Calculated properties

Within DD-PBE0 on HSE06 geometries, a vacancy of As next to interstitial H in zinc-blende GaAs (F-43m) (charge -1, spin 1/2, about C1 symmetry, nucleus: As with 4 Ga at 2.44 to 2.48 Å, 2.48 Å from the atom with the most spin) (remark: this charge is never the stable one) is found to have an arsenic-75 quadrupolar coupling constant CQ of 21.7 MHz and an integrated spin magnetization in the atom's Voronoi volume of 0.057 electrons.